Task: estimate the GGA-PBEsol result for the 180° ferroelectric domain wall parallel to (010) in the polar orthorhombic (Pca2_1) phase of HfO₂ (with the tetragonal pattern reversed and the polar layers in register, which is locally Pbca, strained across the polar axis by 0% along a and +1.5% along b) (remark: not checked against measurements).
Answer: domain wall formation energy (DWE) -17.4 mJ/m², wall-migration energy barrier for a single step of the entire wall, with O moving across the cation plane 245.1 mJ/m² and change in polarisation across the wall, with O crossing the cation plane 136.3 μC/cm²

Q: What does r2SCAN with half a core hole give for an O atom (of a hydroxyl; neighbours In at 2.10 Å (which has 5 O), In at 2.10 Å (6 O); H at 0.990 Å; 0.99 Å from the defect) at interstitial H (charge +1; as a hydroxyl; nearest metals Ga at 2.5 Å, In at 2.7 Å, In at 2.7 Å, In at 2.8 Å and Zn at 3.1 Å) in InGaZnO₄ in a low-density amorphous state at 5.53 g/cm³ (1 eV broadening, energy scale calibrated to ZnO's measured peak) (remark: not checked against measurements; a learned potential made the glass)?
A: The O K-edge XAS peak cross-section (1st of 2 peaks) is 0.59 Mb and the O K-edge XAS intensity at the top of peak 2 of 2 (as a cross section) is 1.37 Mb.

Task: estimate the r2SCAN ΔSCF on r2SCAN+rVV10 geometries result for an F atom (bonded to W, and to Ru of the surface; F-W 2.14 Å, F-surface Ru 2.22 Å) of intact adsorbed WF6 on clean Ru(0001) (coverage 0.99 per nm²) (remark: not checked against measurements).
Answer: F 1s binding energy shift relative to F bonded to W in gas-phase WF₆ (work function of the adsorbate-free surface added) -5.28 eV, F 1s initial-state shift vs. W-bound F in WF₆(g), adsorbate-free surface work function added -2.18 eV and final-state relaxation contribution to the F 1s chemical shift from fluorine bonded to tungsten in the free WF₆ molecule, vacuum-referenced by adding the adsorbate-free surface's work function -3.10 eV

Q: What does ωB97M-V/SMD//B3LYP-D4 with 12 explicit outer waters give for the aqueous equilibrium [Cd(HO2)2(H2O)5] + HO2⁻ ⇌ [Cd(HO2)3(H2O)2]⁻ + 3 H2O (ligand, in any protonation state: peroxide) (remark: this method missed its lab check; the method's mean absolute error on like measurements is 1.8 log units)?
A: The lg K for complex formation at 25 °C is -3.4 and the standard Gibbs free energy change for the reaction at 25 °C is 19.6 kJ/mol.

Q: What does r2SCAN on HSE06 geometries give for the Hᵢ–V(N) pair in h-BN (at the measured lattice, charge -1, spin 1/2, about Cs symmetry, nucleus: H with 1 B at 1.17 Å, part of the defect, 2.28 Å from the atom with the most spin)?
A: The ¹H isotropic hyperfine coupling constant is 3.34 MHz, the T(¹H) (A∥ = A_iso + 2T) is 3.84 MHz and the site spin magnetisation (Voronoi-cell integration) is 0.037 electrons.

Task: estimate the r2SCAN+rVV10 result for the reaction SiMe3(NMe2) → SiMe3* + NMe2* (dissociative adsorption) on bare bixbyite In2O3(111) (1.78 nm² cell).
Answer: d(Si–O) at the TS (bond formed) 1.83 Å, d(N–In) at the TS (bond formed) 2.18 Å, TS bond length of the Si–N bond that is cleaved 2.34 Å and lower bound on the imaginary frequency of the transition state 134 cm⁻¹

Task: estimate the r2SCAN+rVV10 result for one Ru atom on free-standing pristine monolayer GaS (where it lands) (remark: this method missed its lab check).
Answer: absolute out-of-plane displacement from the sheet mid-plane 3.85 Å

Task: estimate the RPBE//rev-vdW-DF2 result for the reaction Ta((CH3)3CN)(N(CH3)2)3* + H* → Ta((CH3)3CN)(N(CH3)2)2* + HN(CH3)2* on Al-terminated Al3Ta(110).
Answer: reaction barrier referenced to the separately adsorbed reactants 0.98 eV

Task: estimate the rev-vdW-DF2//r2SCAN+rVV10 result for MoO2Br2 adsorbed on clean (100) surface of TiN (1.16 nm² cell) (remark: not checked against measurements).
Answer: E_ads of the molecule (negative = bound) -4.15 eV

Task: estimate the PBE0-D3(BJ)/SMD//B3LYP-D4 result for the conversion of H₂O₂ + Sn(OH)₂(CH₃)(OSn(OH)₂(CH₃)) to Sn(OH)₃(CH₃) + Sn(OH)₂(CH₃)(OOH) in water (undissociated molecules at 1 mol/L in pure water, no explicit solvent) (remark: checked against only a few measurements).
Answer: Gibbs free energy change for the reaction at 25 °C 0.1 kJ/mol

Task: estimate the HISS result for the Si(N) defect in β-Si₃N₄ [P6₃/m] (on the N site with 3 Si neighbours at a mean 1.73 Å, net spin 1 μB at charge 0 and 0 μB at charge -1, in a metastable form at charge -1) (remark: one charge is never the lowest (negative U); such values missed their lab check).
Answer: photoluminescence linewidth at 0 K for recombination of a conduction-band electron with the defect in charge state 0 0.61 eV and free-to-bound emission linewidth at 0 K (hole capture in charge state -1) 0.60 eV

Task: estimate the r²SCAN result for Nb-substituted orthorhombic Pca2_1 Hf₀.₅Zr₀.₅O₂ (Nb on 12.5% of cation sites) compensated by vacancies on 3.12% of cation sites (stress-free, one quasi-random Zr14Hf13Nb4O64 cell, uniform polarization reversal through the tetragonal structure) (remark: the same calculation in r2SCAN+rVV10 missed its lab check; the tetragonal structure is no minimum here, so the path may pass by others; real films switch at far lower fields).
Answer: intrinsic coercive field for forward switching, from the steepest slope of the energy path 9.6 MV/cm and intrinsic switching field from the maximum slope of the energy path, backward 7.5 MV/cm